First-principles data

Q: What does optB86b-vdW give for Sr2PtGa in R3m?
A: The magnetization M is 0.00 μ_B/atom.

Task: estimate the r2SCAN result for clinopyroxene MgGeO3 in C2/c.
Answer: interband spacing to the next-higher band at the electron band edge 2.24 eV, minimum energy spacing between the highest and second-highest valence bands near the band edge 0.42 eV, hole effective mass in the lightest direction 0.95 m_e, mh* along the heaviest direction 7.74 m_e, magnitude of the exchange splitting of the valence band edge 0.00 eV and vertical energy spacing from the valence band edge to the next band below 0.58 eV

Q: What does r2SCAN+rVV10 give for Hg2SiTe4 in I-4?
A: The magnetization M is 0.00 μ_B/atom.

Task: estimate the r2SCAN+rVV10 result for In3Te4 in R-3m.
Answer: density 6.52 g cm⁻³, formation energy ΔEcp relative to the most competing phases 24 meV per atom, cohesive energy per atom 2.95 eV atom⁻¹ and DOS at EF 0.18 per eV per atom

Q: What does r2SCAN give for a (210) slab of Zr2Co2Zn in P4/mbm?
A: The WF is 3.52 eV.

Q: What does r2SCAN+U ΔSCF, scaled to measurement give for GdF3 in Fm-3m (remark: in a strongly distorted host)?
A: The estimated lowest 4f→5d absorption energy of Ce³⁺ is 5.23 eV.

Task: estimate the PBEsol result for a (100) slab of AgCu7P8N16 in I-4.
Answer: surface formation energy 1.64 J/m²

Q: What does r2SCANh give for Zn3N2 in Ia-3?
A: The formation enthalpy is -0.04 eV atom⁻¹.
In experiments on Zn3N2 (Ia-3), the formation enthalpy is -5.4 kcal/mol (298.15 K).

Q: What does DD-r2SCANH with spin-orbit coupling give for CdAlSbTe in Pmn21?
A: The calculated bandgap energy is 1.78 eV.

Q: What does r2SCAN+U give for brannerite-type CoV2O6?
A: The formation enthalpy is -2.12 eV atom⁻¹.

Task: estimate the r2SCAN result for the (10-11) surface of Ni2Si in P-62m (no spin).
Answer: surface formation energy 2.02 J/m²

Task: estimate the r2SCANh result for B20 CoSi in P213.
Answer: average volume per atom 10.4 Å^3/atom